Computed values

| Crystal | System | Theory | Remark | ΔγGB (specific resistance change from the clean GB) [fΩ m²] | RA [fΩ m²] | R̄ [%] | Landauer G/A [×10¹⁵ S/m²] |
|---|---|---|---|---|---|---|---|
| H in the Σ11 (113) symmetric grain boundary with a [1-10] tilt axis in bcc Mo | interstitial solute, areal density 3.04 nm⁻² | LAK + Landauer transport | the same calculation in r2SCAN missed its lab check on pure metals' clean boundaries; may not be converged | 0.009 | 0.919 | 51.9 | 0.5651 |
| Al guest atoms at the symmetric (11-24)[1-100] tilt boundary of hcp Ru | substituted for Ru, areal solute concentration 1.55 atoms/nm² | PBEsol + Landauer transport | the same calculation in r2SCAN missed its lab check on pure metals' clean boundaries; may not be converged | 0.063 | 0.804 | 58.5 | 0.7278 |
| titanium impurity at a Σ13 (431)/[-111] symmetric tilt grain boundary in face-centered cubic copper | substituted for Cu, areal solute concentration 3.07 atoms/nm² | r2SCAN + Landauer transport | this method missed its lab check on pure metals' clean boundaries; may not be converged | 0.344 | 0.485 | 35.9 | 0.7403 |